Computed values

With r²SCAN, we obtain for NiAs-type TiAs [P63/mmc] a magnitude of the As quadrupole coupling constant of 12.5 MHz and a highest pure quadrupole resonance frequency of arsenic of 6.27 MHz. With r2SCAN+rVV10, we obtain for C8H12N2O8Zn [P21/c] a magnitude of the Zn quadrupole coupling constant of 1.77 MHz and a highest pure quadrupole resonance frequency of zinc of 0.499 MHz. With r2SCAN+U, we obtain for trigonal sodium calcium uranium chloride NaCaUCl6 [P-31c] a magnitude of the Ca quadrupole coupling constant of 0.570 MHz, a highest pure quadrupole resonance frequency of calcium of 0.122 MHz, a main component V_zz of the EFG tensor at Cl of -4.25 ×10²¹ V/m², a Cl-site field-gradient asymmetry parameter of 0.32, a magnitude of the Cl quadrupole coupling constant of 8.40 MHz and a highest pure quadrupole resonance frequency of chlorine of 4.27 MHz. With r2SCAN+rVV10, we obtain for Ba6Sb2I3Cl [C2/m] a magnitude of the Cl quadrupole coupling constant of 3.66 MHz and a highest pure quadrupole resonance frequency of chlorine of 1.83 MHz. With r²SCAN, we obtain for Nb2Ru3Ga [P4/mmm] a magnitude of the Ga quadrupole coupling constant of 17.1 MHz and a highest pure quadrupole resonance frequency of gallium of 8.53 MHz. Calculations on hexagonal BaAs2O6 [P6_3/mcm] with r²SCAN yield a magnitude of the As quadrupole coupling constant of 5.88 MHz, a highest pure quadrupole resonance frequency of arsenic of 2.94 MHz, a main component V_zz of the EFG tensor at O of -10.8 ×10²¹ V/m², an O-site field-gradient asymmetry parameter of 0.99, a magnitude of the O quadrupole coupling constant of 6.69 MHz and a highest pure quadrupole resonance frequency of oxygen of 1.77 MHz. With r2SCAN+rVV10, we obtain for rhombohedral BiSb3Te6 [R-3m] a magnitude of the Sb quadrupole coupling constant of 8.51 MHz and a highest pure quadrupole resonance frequency of antimony of 2.40 MHz. With r2SCAN+U, we obtain for Sr4CoRuO8 [Cmmm] a magnitude of the Ru quadrupole coupling constant of 29.7 MHz and a highest pure quadrupole resonance frequency of ruthenium of 8.92 MHz. Calculations on orthorhombic cesium cerium nickel sulfide CsCeNiS3 [Cmcm] with r2SCAN+rVV10 yield a magnitude of the Ni quadrupole coupling constant of 55.4 MHz and a highest pure quadrupole resonance frequency of nickel of 31.0 MHz. Calculations on tetragonal Ba4SbAsO [I4mm] with r2SCAN+rVV10 yield a magnitude of the As quadrupole coupling constant of 25.8 MHz, a highest pure quadrupole resonance frequency of arsenic of 12.9 MHz, a main component V_zz of the EFG tensor at O of 2.52 ×10²¹ V/m², an O-site field-gradient asymmetry parameter of 0.00, a magnitude of the O quadrupole coupling constant of 1.56 MHz and a highest pure quadrupole resonance frequency of oxygen of 0.467 MHz. With r²SCAN, we obtain for cubic lanthanum nickel silicide LaNiSi [P2_13] a magnitude of the Ni quadrupole coupling constant of 8.84 MHz, a highest pure quadrupole resonance frequency of nickel of 4.42 MHz, a main component V_zz of the EFG tensor at Si of 2.57 ×10²¹ V/m² and a Si-site field-gradient asymmetry parameter of 0.00. Calculations on orthorhombic cesium mercury tantalum bromide Cs2HgTaBr6 [Pmmn] with r2SCAN+rVV10 yield a magnitude of the Ta quadrupole coupling constant of 1969 MHz and a highest pure quadrupole resonance frequency of tantalum of 421 MHz. Calculations on orthorhombic lanthanum ruthenium boride La2Ru5B4 [Fmmm] with r²SCAN yield a magnitude of the B quadrupole coupling constant of 0.835 MHz and a highest pure quadrupole resonance frequency of boron of 0.424 MHz. With r2SCAN+rVV10, we obtain for monoclinic C6H18CaN2O7 [C2/c] a magnitude of the N quadrupole coupling constant of 4.25 MHz and a highest pure quadrupole resonance frequency of nitrogen of 3.47 MHz. Calculations on Nb6MnGa2 [P-62m] with r²SCAN yield a magnitude of the Ga quadrupole coupling constant of 26.5 MHz and a highest pure quadrupole resonance frequency of gallium of 13.3 MHz. With r2SCAN+rVV10, we obtain for tetragonal intermetallic BaSrZn2Bi4 [I4mm] a magnitude of the Sr quadrupole coupling constant of 6.44 MHz, a highest pure quadrupole resonance frequency of strontium of 1.07 MHz, a main component V_zz of the EFG tensor at Zn of -1.39 ×10²¹ V/m², a Zn-site field-gradient asymmetry parameter of 0.07, a magnitude of the Zn quadrupole coupling constant of 4.10 MHz and a highest pure quadrupole resonance frequency of zinc of 1.23 MHz.